[r2SCAN+rVV10] Al2SiO5 (amorphous), reaction Al-O + H2O → Al-OH + H-O of one molecule with one Al-O bond, at one 1.7 Å bond picked for a low transition state and for a low product, with the attacked Al bonded to 4 O, and the leaving O to 2 Al at an angle of 126° to the bond, with the molecule beside it, before it reacts (remark: a learned potential made the glass; other bonds change too): Bader charge on Al at the site of attack = 2.48 e, Bader charge on the leaving O atom = -1.60 e, Bader charge on the O atom of the molecule = -1.40 e, net Bader charge on the transferring H = 0.68 e
[r2SCAN+rVV10] Al2O3 (amorphous), reaction Al-O + HF → Al-F + H-O of one molecule with one Al-O bond, state: product, site: one 1.85 Å bond selected for low TS energy, attacked Al neighbours: 5 O, leaving O neighbours: 3 Al, angles to the bond at O: 92°, 145° (remark: a learned potential made the glass; the attacked bond doesn't fully break): Bader charge on Al at the site of attack = 2.52 e, Bader charge on the leaving O atom = -1.56 e, Bader charge on the F atom of the molecule = -0.86 e, net Bader charge on the transferring H = 0.68 e
[r2SCAN+rVV10] AlN (amorphous), reaction Al-N + NH3 → Al-NH2 + H-N of one molecule with one Al-N bond, at one 1.84 Å bond picked as typical, with the attacked Al bonded to 4 N, and the leaving N to 4 Al at angles of 85°, 126° and 129° to the bond, in the product (remark: a learned potential made the glass; other bonds change too; the attacked bond doesn't fully break): Bader charge on Al at the site of attack = 2.44 e, Bader charge on the leaving N atom = -2.05 e, Bader charge on the N atom of the molecule = -1.59 e, net Bader charge on the transferring H = 0.37 e
[r2SCAN+rVV10] Al3O3N (amorphous), reaction Al-O + H2O → Al-OH + H-O of one molecule with one Al-O bond, at one 1.72 Å bond picked as typical, with the attacked Al bonded to 3 O and 1 N, and the leaving O to 3 Al at angles of 109° and 144° to the bond, before the molecule comes (remark: a learned potential made the glass): Bader charge on Al at the site of attack = 2.46 e, Bader charge on the leaving O atom = -1.67 e